Crystal & Space group & Method & Remark & Result \\
\hline
monoclinic K3Er2YSe6 & C2/m & r2SCAN+rVV10 & 4f levels left out & E_hull 0.0 meV/atom; D_calc 5.00 g/cm³ \\
rhombohedral La2Rh3Pt & R-3m & r2SCAN & - & principal EFG component Vzz at the La site 1.60 ×10²¹ V/m²; EFG asymmetry parameter η at the La site 0.00; La quadrupolar coupling magnitude 7.98 MHz; highest pure quadrupole resonance frequency of lanthanum 1.71 MHz; principal EFG component Vzz at the Rh site -9.78 ×10²¹ V/m²; EFG asymmetry parameter η at the Rh site 0.05 \\